First-principles data

- Mg12Zn2In3Ga (P-6), +3% (10-10) biaxial strain: LAK computed energy band gap 0.0 eV
- VNiAs (Pnma), +1% [100] uniaxial strain: r²SCAN+SOC computed energy band gap 0.0 eV
- Zr2Si (Pnma), biaxially strained by +2.4% in the (001) plane, cell otherwise fixed: DFT (r2SCAN) computed energy band gap 0.0 eV [experimental value: unstrained Zr2Si (tetragonal, I4/mcm): band gap = 0 eV (metallic, no gap)]
- SnPtSe4 (Imma): HSE12s computed energy band gap 1.1 eV
- MgLaYO4 (Aem2): MS2 computed energy band gap 4.1 eV
- V2MoO8 (C2/m), at 6 GPa: hybrid DFT (HSE06) computed energy band gap 0.9 eV
- MgLa2SnO6 (R-3): evGW0@r²SCAN computed energy band gap 7.1 eV
- Co4PdPt (Cm), ferromagnetically ordered: hybrid DFT (HSE06) computed energy band gap 0.0 eV